Simulation summary

crystal & space group & case & expt. & theory & remark & result \\
\hline
CrIr & P-6m2 & (11-20) face, 6.6 Å thick film & - & r²SCAN+rVV10 & doubtful: the cells may be in different spin or electronic states, so their differences needn't come from the stated change & density of states N(E) averaged over approximately E$_{F}$ ± 0.2 eV 0.993 states/eV per atom \\
211 MAX phase Nb$_{2}$AlC & - & Pb incorporated on the Al sublattice ($\mathrm{Pb_{Al}}$), sublattice concentration 1/8 & - & WC & - & density of states N(E) averaged over approximately E$_{F}$ ± 0.4 eV 0.382 states/eV per atom \\
NiAs-type NbS & P63/mmc & (10-10) surface, 14.1 Å film & - & HSE12s & doubtful: it includes the strain energy of another functional's geometry & specific surface energy 0.9 J/m² \\
TiMn$_{2}$Ga$_{5}$ & I4/mmm & (100) face, 3.8 Å thick film & - & DFT (PBEsol) & - & E$_{vac}$ − E$_{F}$ 4.5 eV \\
Ru$_{2}$Co$_{8}$In$_{5}$Ga & I4/mmm & - & - & PBEsol+DMFT & - & largest long-lived d-shell local moment in the paramagnetic state 0.809 μB; largest instantaneous d-electron local moment 1.594 μB; effective mass enhancement 2.125 \\
Nb$_{2}$CP MAX phase & - & (11-20) face, 8.2 Å thick film & - & DFT (PBEsol) & - & specific surface energy 2.8 J/m² \\
FeCo3Pd2 & P3m1 & - & - & HSEsol & - & magnetic moment per atom 1.7 μB per atom \\
Hf$_{3}$Zr$_{4}$VN$_{8}$ & R-3m & neutral vacant Zr site ($\mathrm{Va_{Zr}}$) (site 2 of 2), 32-atom host supercell & - & HSE12 & - & total magnetic moment per cell 5.388 μB; maximum local spin moment 2.135 μB \\
ScTi$_{7}$Mo$_{2}$Al$_{6}$ & C2 & - & - & r2SCAN meta-GGA & doubtful: the average over energy may be far from the value at the Fermi level itself, and can even change the other way & density of states N(E) averaged over approximately E$_{F}$ ± 0.4 eV 0.665 states/eV per atom \\
molybdenum hemicarbide & Pnnm & - & Mo2C (β, hexagonal, P63/mmc): formation enthalpy -46 kJ/mol (298 K) & optB88-vdW & doubtful: it includes the strain energy of another functional's geometry & formation enthalpy -0.2 eV/atom \\
Zr3Rh2NiGa3 & P-62m & - & - & r2SCAN meta-GGA & - & formation enthalpy -0.8 eV/atom \\
InHBr & C2/m & - & - & DFT (PBEsol) & - & unit cell dimension a 17.65 Å; b lattice parameter 4.372 Å; c-axis length 4.634 Å \\
Sr$_{2}$PdNiAs$_{4}$ & Pm & Cd incorporated on the Pd sublattice ($\mathrm{Cd_{Pd}}$), sublattice concentration 1/4 & - & DFT (PBEsol) & - & substitution energy 1.4 eV \\
ScBi$_{3}$S$_{6}$ & P2$_{1}$/m & (001) face, 11.0 Å thick film & - & HSE06 hybrid DFT & - & valence band maximum below the vacuum level 5.0 eV \\
Sc$_{5}$RhPd$_{4}$ & P4/mmm & neutral Sc on the Pd site ($\mathrm{Sc_{Pd}}$) (14-fold site), pure-element reservoirs, 40-atom supercell & - & BEEF-vdW & doubtful: it includes the strain energy of another functional's geometry & formation energy E$_{f}$ 2.7 eV \\
Rb$_{3}$PtH$_{5}$ & P4/mbm & neutral vacant Rb site ($\mathrm{Va_{Rb}}$) (8-fold site), 36-atom host supercell & - & LC-ωPBE & - & calculated widest band gap in the vicinity of the Fermi level 4.693 eV; calculated E$_{gap}$ (HOMO-LUMO) 2.986 eV; total magnetic moment per cell 1 μB; maximum local spin moment 0.457 μB \\
Chevrel-phase Mo$_{3}$S$_{4}$ & - & Se incorporated on the S sublattice ($\mathrm{Se_{S}}$) (3-fold site), sublattice concentration 1/16 & undoped Mo3S4 (Mo6PbS8 type, R-3): band gap 0 eV (a metal, no gap) & r²SCAN+D3(BJ) & - & calculated widest band gap in the vicinity of the Fermi level 0.423 eV; calculated E$_{gap}$ (HOMO-LUMO) 0.000 eV \\
ScZrSe$_{3}$ & P-6c2 & - & - & SevenNet-0 (machine-learned potential) & - & volume per atom 25 Å3/atom \\
Cd$_{4}$Zn$_{4}$Se$_{7}$Te & P3m1 & Ga incorporated on the Cd sublattice ($\mathrm{Ga_{Cd}}$) (site 3 of 4), sublattice concentration 1/12 & - & r2SCAN meta-GGA & - & unit cell dimension a 4.175 Å; c-axis length 27.96 Å; ⟨d⟩ from the doped site to its 4 NNs 2.636 Å; volume change per atom -0.172 % \\
Ta$_{3}$Pt$_{4}$ & I4/mmm & (110) face, 7.1 Å thick film & - & HSE06 hybrid DFT & doubtful: it includes the strain energy of another functional's geometry & specific surface energy 2.1 J/m² \\
In2GaAl3P6 & Pm & neutral P vacancy (next to 3 Al and 1 Ga), 24-atom cell & - & HSE06 hybrid DFT & - & calculated widest band gap in the vicinity of the Fermi level 0.415 eV; calculated E$_{gap}$ (HOMO-LUMO) 0.000 eV \\
HfMoGe & Pnma & (100) face, 13.9 Å thick film & - & rMS-RPBEl & doubtful: it includes the strain energy of another functional's geometry & specific surface energy 2.8 J/m² \\
Mg$_{6}$AlO$_{8}$ & Fm-3m & neutral vacant O site ($\mathrm{Va_{O}}$) (5-fold site), 60-atom host supercell & - & r2SCAN meta-GGA & - & average outward displacement of the defect's nearest neighbors 0.189 Å; maximum host-atom displacement 0.221 Å \\
BaIrGe & P4/nmm & (100) face, 4.2 Å thick film & - & DFT-LDA & doubtful: it includes the strain energy of another functional's geometry & specific surface energy 1.0 J/m² \\
ZrRuCoGa & F-43m & (110) surface, 6.5 Å film & - & DFT (PBEsol) & - & calculated bandgap energy 0.0 eV \\
Fe$_{2}$SnBiO$_{6}$ & R3 & - & - & r2SCAN meta-GGA & not the ground state & spin polarization near the Fermi level -100 %; maximum local spin moment 3.856 μB \\
Al$_{4}$PAs$_{3}$ & P3m1 & (11-20) face, 4.0 Å thick film & - & r2SCAN meta-GGA & - & specific surface energy 0.7 J/m² \\
Rh$_{3}$NiAl$_{6}$ & P3m1 & - & - & PET-OMat-S (machine-learned potential) & - & formation enthalpy -0.8 eV/atom \\
Ti$_{8}$C$_{4}$N$_{3}$O & R-3m & Cl incorporated on the C sublattice ($\mathrm{Cl_{C}}$) (site 1 of 2), sublattice concentration 1/8 & - & r2SCAN meta-GGA & - & density of states N(E) averaged over approximately E$_{F}$ ± 0.4 eV 0.361 states/eV per atom \\
GaAl$_{3}$P$_{2}$As$_{2}$ & Amm2 & - & - & GFN1-xTB (tight binding) & - & volume per atom 22 Å3/atom \\
barium sulphate & Pnma & (100) face, 8.8 Å thick film & - & HSE12+SOC & - & valence band maximum below the vacuum level 7.4 eV \\
CdIn$_{2}$SnP$_{4}$ & I-42m & - & - & r2SCAN meta-GGA & - & ρ 4.736 g/cm³; average nearest-neighbor distance ⟨d$_{NN}$⟩ 2.537 Å; unit cell dimension a 5.919 Å; c-axis length 11.70 Å; average nearest-neighbor distance around P (CN = 4) 2.553 Å \\